Calculated properties

When Ge3Si11 in #44 (uniaxial [100] strain of -1.5%) is calculated with GFN1-xTB (tight binding) (remark: doubtful: the gap is so narrow that the bands may be inverted), the electron effective mass is 0.49 m_0.